{"compound": "SiO2 on Si0.75Ge0.25(001) strained to Si", "system": "Si atom (bonded to 2 O at 1.65 Å, 1 Si at 2.30 Å and 1 Ge at 2.39 Å; 0.6 Å into the amorphous SiO2 from the interface) in a stack", "method": "r2SCAN ΔSCF on HSE06 geometries", "remark": "atoms' shifts narrowly missed their lab check; one small model of the interface; the alloy is an ordered stand-in; the frozen core made Si's shifts 12% too large in test molecules; includes this model's interface dipole", "core-level Si 2p binding-energy shift (relative to the mean line inside the Si0.75Ge0.25) [eV]": 1.84}
{"compound": "bare AlN(10-10)", "system": "surface Al atom (bonded to 3 N, and to Cl of the adsorbate; level with the adsorbate-free surface's top heavy atom; Al-N 1.84 to 1.91 Å, Al-adsorbate Cl 2.29 Å; one of 2 alike) beside intact adsorbed HfCl4, coverage 1.08 per nm²", "method": "PBEsol ΔSCF on r2SCAN+rVV10 geometries", "remark": "its lab check passed, but had no case like this; its calibration, in a metal, may not carry over", "core-level Al 2p3/2 binding energy (from the vacuum level of the adsorbate-free surface, calibrated to one measured line) [eV]": 78.64}